{"formula": "C54 TiSi2(001) with one surface Si vacancy per cell", "case": "157 Å² surface cell, with a the shortest axis and c the longest", "xc": "PBEsol + Boltzmann transport", "remark": "the same calculation in r2SCAN missed its lab check on pure metals; the bare face reconstructs in this cell; includes a change of the whole surface's reconstruction", "drift-momentum loss fraction 1 − p on electron scattering (specular = 0)": 0.450, "resistivity size-effect coefficient per surface, Δρ × t, thick-film limit, average over current directions [μΩ cm nm]": 7.42, "(ρ − ρ_bulk)·d per surface of a thick film, current parallel to [100] [μΩ cm nm]": 7.81, "(ρ − ρ_bulk)·d per surface of a thick film, current parallel to [010] [μΩ cm nm]": 7.03, "cross section for diffuse scattering per defect [Å²]": 32.1, "Δ(ρd) at 1 defect/nm², relative to the clean surface [μΩ cm nm]": 5.29}